Task: estimate the r²SCAN result for monoclinic calcium sulfite (CaSO₃) [P2₁/m, #11].
Answer: electron density of states mass 1.7 m_e, effective density of conduction states at 300 K 5.8e+19 per cm³, distance to the next conduction band 0.19 eV, hole mass 3.2 m_e, hole density of states mass 5.5 m_e and effective density of valence states at 300 K 3.2e+20 per cm³

Task: estimate the r²SCAN+rVV10 result for triclinic C₂₄H₄₀O₂ [P1̄, #2].
Answer: electron density of states mass 7.5 m_e, effective density of conduction states at 300 K 5.1e+20 per cm³, distance to the next conduction band 0.16 eV, hole mass 14 m_e, hole density of states mass 10 m_e and effective density of valence states at 300 K 8.5e+20 per cm³

Q: What does r²SCAN+rVV10 give for tetragonal C₈H₂₄FeGe₄N₂S₁₀ [I4̄, #82]?
A: The electron density of states mass is 9.3 m_e, the effective density of conduction states at 300 K is 7.1e+20 per cm³, the distance to the next conduction band of its spin is 0.11 eV, the hole mass is 3.7 m_e, the hole density of states mass is 3.0 m_e and the effective density of valence states at 300 K is 1.3e+20 per cm³.

Task: estimate the r²SCAN result for tetragonal Bi₄Hf₃Pd₄ [I4̄2m, #121].
Answer: electron density of states mass 0.27 m_e, effective density of conduction states at 300 K 3.4e+18 per cm³, distance to the next conduction band 0.38 eV, hole mass 0.55 m_e, hole density of states mass 2.2 m_e and effective density of valence states at 300 K 8.2e+19 per cm³

Task: estimate the r²SCAN+rVV10 result for monoclinic C₉H₁₄Br₂N₄ [P2₁/m, #11].
Answer: electron density of states mass 4.0 m_e, effective density of conduction states at 300 K 2e+20 per cm³, distance to the next conduction band 0.00 eV, hole mass 4.2 m_e, hole density of states mass 9.5 m_e and effective density of valence states at 300 K 7.4e+20 per cm³

Task: estimate the r²SCAN result for cubic Be₂CsH₅ [P4₁32, #213].
Answer: electron density of states mass 6.4 m_e, effective density of conduction states at 300 K 4.1e+20 per cm³, distance to the next conduction band 0.00 eV, hole mass 3.3 m_e, hole density of states mass 7.5 m_e and effective density of valence states at 300 K 5.1e+20 per cm³

Q: What does r²SCAN+U give for tetragonal CeGe₄Mn₂O₁₂ [P4/nbm, #125]?
A: The electron density of states mass is 41 m_e, the effective density of conduction states at 300 K is 6.6e+21 per cm³, the distance to the next conduction band of its spin is 0.00 eV, the hole mass is 15 m_e, the hole density of states mass is 10 m_e and the effective density of valence states at 300 K is 8.2e+20 per cm³.

Task: estimate the r²SCAN+rVV10 result for monoclinic titanium tetrafluoride (TiF₄) [C2/c, #15].
Answer: electron density of states mass 36 m_e, effective density of conduction states at 300 K 5.4e+21 per cm³, distance to the next conduction band 0.00 eV, hole mass 4.9 m_e, hole density of states mass 8.3 m_e and effective density of valence states at 300 K 6e+20 per cm³

Q: What does r²SCAN give for CsRbGa2As2O7 [Imm2]?
A: The electron density of states mass is 1.9 m_e, the effective density of conduction states at 300 K is 6.6e+19 per cm³, the distance to the next conduction band is 0.80 eV, the hole mass is 3.0 m_e, the hole density of states mass is 8.6 m_e and the effective density of valence states at 300 K is 6.4e+20 per cm³.

Q: What does r²SCAN+rVV10 give for Rb2YbCdAs2 [P-4m2]?
A: The electron density of states mass is 0.65 m_e, the effective density of conduction states at 300 K is 1.3e+19 per cm³, the distance to the next conduction band is 0.65 eV and the distance to the next valence band is 0.00 eV.

Q: What does r²SCAN give for tetragonal F₂In₂O₅Sr₃ [I4/mmm, #139]?
A: The electron density of states mass is 0.36 m_e, the effective density of conduction states at 300 K is 5.4e+18 per cm³, the distance to the next conduction band is 1.47 eV, the hole mass is 0.80 m_e, the hole density of states mass is 2.6 m_e and the effective density of valence states at 300 K is 1e+20 per cm³.

Task: estimate the r²SCAN+rVV10 result for C13H16O4 [P21].
Answer: electron density of states mass 7.9 m_e, effective density of conduction states at 300 K 5.6e+20 per cm³, distance to the next conduction band 0.04 eV, hole mass 12 m_e, hole density of states mass 16 m_e and effective density of valence states at 300 K 1.6e+21 per cm³

Task: estimate the r²SCAN+rVV10 result for C8H7FO3 [C2].
Answer: electron density of states mass 1.7 m_e, effective density of conduction states at 300 K 5.4e+19 per cm³, distance to the next conduction band 0.23 eV, hole mass 3.2 m_e, hole density of states mass 5.4 m_e and effective density of valence states at 300 K 3.2e+20 per cm³

Q: What does r²SCAN give for rhombohedral Al₂S₆Zn₃ [R3, #146]?
A: The electron density of states mass is 0.25 m_e, the effective density of conduction states at 300 K is 3.1e+18 per cm³, the distance to the next conduction band is 0.83 eV, the hole mass is 1.4 m_e, the hole density of states mass is 3.7 m_e and the effective density of valence states at 300 K is 1.8e+20 per cm³.

Q: What does r²SCAN give for monoclinic Ag₂BaH₆Sr [C2/c, #15]?
A: The electron density of states mass is 1.1 m_e, the effective density of conduction states at 300 K is 2.8e+19 per cm³, the distance to the next conduction band is 0.74 eV, the hole mass is 0.43 m_e, the hole density of states mass is 0.70 m_e and the effective density of valence states at 300 K is 1.5e+19 per cm³.

Q: What does r²SCAN+U give for trigonal CoF₉K₃Zn₂ [P3̄m1, #164]?
A: The electron density of states mass is 25 m_e, the effective density of conduction states at 300 K is 3.2e+21 per cm³, the distance to the next conduction band of its spin is 0.20 eV, the hole density of states mass is 25 m_e, the effective density of valence states at 300 K is 3.2e+21 per cm³ and the distance to the next valence band of its spin is 0.00 eV.